Calculated properties

Crystal & Space group & System & experiment & Functional & Calculated energy band gap [eV] \\
\hline
Ba$_{2}$SeH$_{2}$ & I4/mmm & +0.5% biaxial strain in the (100) plane & - & HSE06 hybrid DFT & 2.9 \\
In$_{2}$GaAlP$_{4}$ & R3m & - & Al0.25Ga0.25In0.5P (alloy, F-43m): band gap 2.25 eV (disordered alloy, at direct-indirect crossover composition) & GW (G0W0 from r2SCAN) & 1.9 \\
CuAl & Pmmm & on the lattice of PtAl & unstrained CuAl (C2/m): band gap 0 eV (metallic, no gap) & MS-PBEl & 0.0 \\
Cs$_{2}$CaS$_{2}$ & Ibam & on the lattice of Cs2CaSe2 & - & DFT-LDA & 2.0 \\
Hg4S3Te & Pmn21 & - & - & HSE06 hybrid DFT & 0.3 \\
InAsS3 & C2/m & - & - & optB88-vdW & 1.0 \\
Ag3GaP2O8 & C2/m & - & - & r2SCANh & 2.9 \\
Ga$_{3}$AlPAs$_{3}$ & R3m & at 6 GPa & - & LAK & 2.0 \\
Sc$_{2}$AgCu & Cmcm & - & - & HISS & 0.0 \\
In2AsN & P4/mmm & - & - & HSE06 hybrid DFT & 0.0 \\
LaZnPO & R-3m & - & LaZnPO (phase not stated): optical gap 1.7 eV (direct allowed; weak absorption tail below 3 eV, assigned with bulk data and calculations, optical absorption) & r2SCAN meta-GGA & 1.4 \\
K$_{2}$AuH & R$\bar{3}$m & - & - & HSE06 hybrid DFT & 2.7 \\